Computed values

Ni2RhCo (Fm-3m, cubic) / SevenNet-0 (machine-learned potential) / volume: 12 Å^3/atom
Mn5FeSn2 (Amm2, orthorhombic), +2.4% biaxial strain parallel to (010) / r2SCAN meta-GGA / magnetization M: 2.3 μ_B/atom
cubic Ag2O (Pn-3m), +0.8% biaxial strain in the (110) plane / DFT (PBEsol) / elastic strain energy: -0.062 meV atom⁻¹ / direction-averaged in-plane stress σ_ip (positive for tension): -0.068 GPa
ZrSn2S6, sheet / LAK / conduction band minimum below the vacuum level: 5.6 eV